DFT results

Crystal, Symmetry, Method, States at the Fermi level [per eV per atom]
cubic Li2MgTl, Fm-3m, r2SCAN, 0.29
Ba5La3Ga4O16, P1, r2SCAN, 0.43
tetragonal Nb2Ga, I4/mcm, r2SCAN, 0.54
YCoIn4, Pmma, r2SCAN, 0.21
NbVAs, Pnma, r2SCAN, 0.64
tetragonal HgS (mercury(II) sulfide), P4_2/mnm, r2SCAN+rVV10, 0.002
Ba4GdPt3O12, C2/m, r2SCAN, 0.38
cubic ScZrCoIr, F-43m, r2SCAN, 0.33
orthorhombic RhBi2, Pnnm, r2SCAN+rVV10, 0.30
rhombohedral LaPdCuAu, R3m, r2SCAN, 0.35
orthorhombic Cu2CdGeTe2Se2, Fmm2, r2SCAN+rVV10, 0.006
monoclinic Ni2Pt2Zn3, C2/m, r2SCAN, 0.55
cubic SrAg3Mn4O12, Im-3, r2SCAN+U, 0.19
Li4V2(HPO4)3(PO4), P1, r2SCAN+U, 0.30
Ti2AuAl3, R-3m, r2SCAN, 0.67
orthorhombic Cr3Ni, Cmmm, r2SCAN, 0.68
FeCoPd4, P4/mmm, r2SCAN, 0.61
FeIr2Pt, I-4m2, r2SCAN, 0.62
orthorhombic Y3AgGa, Cmcm, r2SCAN, 0.63
Y2ScIn, P21/m, r2SCAN, 0.65
orthorhombic BaPdPtGa3, Cmcm, r2SCAN, 0.43
orthorhombic TiWGe, Pnma, r2SCAN, 0.43
rhombohedral Ag2F3, R-3c, r2SCAN, 0.61
Mg5Cu3, P4/mmm, r2SCAN, 0.27
rhombohedral Rb3Ce3CdS8, R-3m, r2SCAN+rVV10, 0.92
hexagonal Au2Zn, P6_3/mmc, r2SCAN, 0.27
Pt2Ge, I4/mmm, r2SCAN, 0.25
orthorhombic Ba2MnSbSe5, Cmc2_1, r2SCAN+rVV10, 0.41
CrRhIr6, P4/mmm, r2SCAN, 0.80
tetragonal Y2Pd3AuSi4, P-4m2, r2SCAN, 0.34
MoSi2-type Hf2Cu, -, r2SCAN, 0.47
tetragonal Y2NiPt4Si3, P-4m2, r2SCAN, 0.61